DFT results

Calculations on the etch step (*O)SiF3 + ClF3(g) → *OClF2 + SiF4(g) (ClF3 breaking the last Si-O back bond; once the site has reacted with 2 HF) on F-terminated α-cristobalite SiO<sub>2</sub>(101) (4.9 F nm⁻²) (1.63 nm² supercell) with r2SCAN+rVV10 (remark: not checked against measurements; a better way to the gas may need less; other bonds change too) yield an E<sub>des</sub> of the gaseous product of 0.31 eV.